First-principles data

At the r²SCAN level, one hydrogen atom at an oxygen vacancy site in amorphous InGaZnO4 with a low density of 5.53 g/cm³ (charge +1, with H bonded to Ga at 1.67 Å, Zn at 1.77 Å, and 2.67 Å from the nearest O) (remark: a learned potential made the glass; this method's wavenumbers just missed their lab check) shows a frequency of the highest harmonic H mode of 1657 1/cm and a Bader charge on H of -0.47 e.

According to r²SCAN, an O vacancy filled by one H in amorphous In-Ga-Zn oxide, In:Ga:Zn atomic ratio 2:3:1 (charge +1, with H bonded to Ga at 1.74 Å, In at 1.92 Å, and 2.59 Å from the nearest O) (remark: a learned potential made the glass; this method's wavenumbers just missed their lab check) has a frequency of the highest harmonic H mode of 1365 1/cm and a Bader charge on H of -0.48 e.